DFT results

GGA-PBEsol predicts that diffusion of the interstitial N along the coincidence interface of tetragonal WSi2(110) with Ta-terminated WC-type TaN(0001) (4:9 coincidence cell, rotation angle 0.2°, TaN strained by 3.1% and 2.3%) (remark: the same calculation in r2SCAN missed its lab check; an idealized interface) has an energy change on moving the defect from bulk WSi2 to the boundary (negative if energetically favourable) of -4.14 eV.